First-principles data

a mean-field microkinetic model on RPBE//rev-vdW-DF2 (worse than guessing on published processes) predicts that thermal ALD of Ni2Si on Ni-terminated δ-Ni2Si(100) (axes b < a < c) from Ni(iPr-dad)2, then Si2H6 (doses: 10 Pa for 2 s then 100 Pa for 10 s, with 5 s purges, iPr-dad: 1,4-diisopropyl-1,4-diazabutadiene) (remark: this model missed its lab check; growth from the precursor alone may be false; the model has no sink for the precursor's carbon, so any that stays limits growth; saturation is unsure, as dense layers rebuild the surface; no growth of Ni2Si; that may be false, as this functional puts deposition too far uphill) has a net Ni growth per cycle at 400 °C of 0.00 atoms/nm² and a net Si growth per cycle at 400 °C of 0.00 atoms/nm². a mean-field microkinetic model on RPBE//rev-vdW-DF2 (worse than guessing on published processes) gives thermal ALD of NiSi on Ni/Si-terminated NiSi(111) from Ni(Me-amd)2, then SiH4 (doses: 10 Pa for 2 s then 100 Pa for 10 s, with 5 s purges, Me-amd: N,N'-dimethylacetamidinate) (remark: this model missed its lab check; growth from the precursor alone may be false; the precursor already loosens a ligand as it lands; the model has no sink for the precursor's carbon, so any that stays limits growth; saturation is unsure, as dense layers rebuild the surface; self-limited growth, off the film's composition) a net Ni growth per cycle at 200 °C of 2.6 atoms/nm² and a net Si growth per cycle at 200 °C of 1.3 atoms/nm². a mean-field microkinetic model on r2SCAN+rVV10//rev-vdW-DF2 (worse than guessing on published processes) gives thermal ALD of NiSi2 on Si-terminated NiSi2(111) from Ni(dmap)2, then Si3H8 (doses: 10 Pa for 2 s then 100 Pa for 10 s, with 5 s purges, dmap: 1-dimethylamino-2-propoxide) (remark: this model missed its lab check; growth from the precursor alone may be false; the model has no sink for the precursor's carbon, so any that stays limits growth; saturation is unsure, as dense layers rebuild the surface; no growth of NiSi2, with solid SiO2 favoured; that may be false, as this functional puts deposition too far uphill; not yet steady) a net Ni growth per cycle at 300 °C of 0.00 atoms/nm² and a net Si growth per cycle at 300 °C of 0.0084 atoms/nm².